Simulation summary

At the r2SCAN level, Cu2Ga4S6IBr [P1] shows a crystallographic density Dx of 4.323 g/cm^3, a mean nearest-neighbour distance of 2.302 angstrom, a length of lattice vector a of 6.580 angstrom, a b lattice parameter of 7.428 angstrom, a c-axis lattice parameter of 7.645 angstrom and an average nearest-neighbor distance around Br (CN = 2) of 2.458 angstrom.

According to r2SCAN, CaMg3B16 [Pm] has a crystallographic density Dx of 2.604 g/cm^3, a mean nearest-neighbour distance of 1.855 angstrom, a length of lattice vector a of 5.408 angstrom, a b lattice parameter of 4.380 angstrom, a c-axis lattice parameter of 7.698 angstrom and a conventional unit cell angle β of 90.36 °.